Simulation summary

- Ba₂HfO₄ (space group I4/mmm), under biaxial strain of +0.5% in the (110) plane: DFT (PBEsol) strain energy Es 0.450 meV per atom, average in-plane normal stress (+ tensile, − compressive) 1.103 GPa
- LiNbFeSn (space group F4̄3m), under biaxial strain of -0.5% in the (001) plane: DFT (r2SCAN) strain energy Es 0.750 meV per atom, average in-plane normal stress (+ tensile, − compressive) -1.476 GPa
- Ge₂Sb₂Se₅ (space group P3̄m1), uniaxial strain ∥ [11̄00]: +0.5%: rev-vdW-DF2 strain energy Es 0.134 meV per atom, stress along the uniaxial loading direction (positive for tension) 0.301 GPa
- TiFe₃Al₂ (space group P4/mmm), under biaxial strain of -1.2% in the (001) plane: EAM (force field) strain energy Es 0.351 meV per atom, average in-plane normal stress (+ tensile, − compressive) -0.086 GPa
- Pt₂CoPdNi₄Si₄ (space group Amm2), +1% equibiaxial strain in (001), other strain components zero: PET-OMat-S (machine-learned potential) strain energy Es 3.197 meV per atom, average in-plane normal stress (+ tensile, − compressive) 3.998 GPa
- PbGe4SiN8 (space group I-4), -0.8% uniaxial strain along [001]: DFT (PBEsol) strain energy Es 0.345 meV per atom, stress along the uniaxial loading direction (positive for tension) -0.983 GPa
- AlB2-type plutonium diboride, uniaxial ε_[0001] = +3%, ε⊥ = 0: PET-OMat-S (machine-learned potential) (remark: not the ground state) strain energy Es 7.883 meV per atom, stress along the uniaxial loading direction (positive for tension) 7.140 GPa
- chalcopyrite copper aluminium diselenide (space group I4̄2d), uniaxial strain ∥ [001]: +1%: SCAN strain energy Es 0.313 meV per atom, stress along the uniaxial loading direction (positive for tension) 0.500 GPa
- Sb₂SSeTe (space group C2/m), under biaxial strain of -2% in the (100) plane: PBEsol+D3 strain energy Es 6.213 meV per atom, average in-plane normal stress (+ tensile, − compressive) -1.925 GPa
- Pt₄Ag₃Sn (space group I4/mmm), +2.4% equibiaxial strain in (110), other strain components zero: DFT (PBEsol) strain energy Es 22.14 meV per atom, average in-plane normal stress (+ tensile, − compressive) 8.582 GPa
- lithium niobate-type magnesium metatitanate, under biaxial strain of +1% in the (0001) plane: PET-MAD-S 1.6 (machine-learned potential) strain energy Es 2.419 meV per atom, average in-plane normal stress (+ tensile, − compressive) 3.706 GPa
- CsCl-type RhIn (space group Pm-3m), +0.5% uniaxial strain along [111]: SevenNet-l3i5 (machine-learned potential) strain energy Es 0.165 meV per atom, stress along the uniaxial loading direction (positive for tension) 0.613 GPa
- MgAu₂Ga (space group Fm3̄m), under biaxial strain of +2.4% in the (001) plane: PET-MAD-S 1.6 (machine-learned potential) strain energy Es -0.597 meV per atom, average in-plane normal stress (+ tensile, − compressive) -0.169 GPa
- rhombohedral lanthanum aluminum oxide (space group R3̄c), under biaxial strain of +2% in the (101̄0) plane: DFT (PBEsol) strain energy Es 8.153 meV per atom, average in-plane normal stress (+ tensile, − compressive) 6.755 GPa
- VReFe₄ (space group F4̄3m), under biaxial strain of +1% in the (001) plane: MACE-MPA-0 (machine-learned potential) strain energy Es 2.657 meV per atom, average in-plane normal stress (+ tensile, − compressive) 3.473 GPa
- tetradymite-type Sb₂SeTe₂ (space group R3̄m), under biaxial strain of -3% in the (112̄0) plane: vdW-DF-cx strain energy Es 15.23 meV per atom, average in-plane normal stress (+ tensile, − compressive) -2.830 GPa
- NbMo₃Se₇Te (space group P3m1), +2% equibiaxial strain in (0001), other strain components zero: GFN1-xTB (tight binding) strain energy Es 6.591 meV per atom, average in-plane normal stress (+ tensile, − compressive) 2.623 GPa
- Mg₂ZrTiO₆ (space group R3), under biaxial strain of -1.2% in the (112̄0) plane: DFT (PBEsol) strain energy Es 3.117 meV per atom, average in-plane normal stress (+ tensile, − compressive) -3.635 GPa
- In2Cu3SnSb3 (space group Cm), -1.5% uniaxial strain along [010]: PET-MAD-S 1.6 (machine-learned potential) strain energy Es 0.224 meV per atom, stress along the uniaxial loading direction (positive for tension) -0.305 GPa
- zinc dioxide (space group Pa3̄), uniaxial strain ∥ [111]: -1.5%: DFT (PBEsol) strain energy Es 1.308 meV per atom, stress along the uniaxial loading direction (positive for tension) -2.638 GPa
- Mg₆SeS₂Te₃ (space group P31m), +1% equibiaxial strain in (0001), other strain components zero: DFT (r2SCAN) strain energy Es 1.763 meV per atom, average in-plane normal stress (+ tensile, − compressive) 1.001 GPa
- platinum monosulfide (space group P4₂/m), under biaxial strain of +1% in the (100) plane: PET-OMAD-S (machine-learned potential) strain energy Es 2.180 meV per atom, average in-plane normal stress (+ tensile, − compressive) 2.039 GPa
- FeCo7 (space group Fm-3m), +1% biaxial strain in the (001) plane: DFT (PBEsol) strain energy Es 1.741 meV per atom, average in-plane normal stress (+ tensile, − compressive) 2.638 GPa
- PdPtGe (space group P6₃mc), +2.4% equibiaxial strain in (0001), other strain components zero: MACE-MPA-0 (machine-learned potential) strain energy Es 19.45 meV per atom, average in-plane normal stress (+ tensile, − compressive) 7.449 GPa
- K₂NaLaF₆ (space group I4/m), under biaxial strain of -1.5% in the (001) plane: DFT (r2SCAN) strain energy Es 2.290 meV per atom, average in-plane normal stress (+ tensile, − compressive) -1.074 GPa
- Fe2Pt2PdNi2 (space group C2/m), -0.5% uniaxial strain along [001]: PET-OMat-S (machine-learned potential) strain energy Es 0.193 meV per atom, stress along the uniaxial loading direction (positive for tension) -0.988 GPa
- SrCaPt₄Sb₄ (space group P4mm), under biaxial strain of +3% in the (001) plane: MACE-MPA-0 (machine-learned potential) strain energy Es 8.327 meV per atom, average in-plane normal stress (+ tensile, − compressive) 1.868 GPa
- Ag₂InSeS₂ (space group Cc), under biaxial strain of +3% in the (001) plane: DFT (PBEsol) strain energy Es 11.14 meV per atom, average in-plane normal stress (+ tensile, − compressive) 2.572 GPa
- Hg3Zn3Se4Te2 (space group Cm), -1.6% biaxial strain in the (100) plane: DFT (PBEsol) strain energy Es 3.214 meV per atom, average in-plane normal stress (+ tensile, − compressive) -1.134 GPa
- cubic perovskite rubidium calcium hydride, under biaxial strain of +0.8% in the (001) plane: DFT (PBEsol) strain energy Es 0.327 meV per atom, average in-plane normal stress (+ tensile, − compressive) 0.488 GPa
- La2CuAu3Sn4 (space group P-4m2), -0.8% biaxial strain in the (110) plane: MACE-MPA-0 (machine-learned potential) strain energy Es 0.970 meV per atom, average in-plane normal stress (+ tensile, − compressive) -0.796 GPa
- TiNi₄Al₅ (space group P4/mmm), under biaxial strain of -1% in the (001) plane: MEAM (force field) (remark: doubtful: it relaxed to a cell whose proportions differ from the given one's by over 8%) strain energy Es 0.982 meV per atom, average in-plane normal stress (+ tensile, − compressive) -1.104 GPa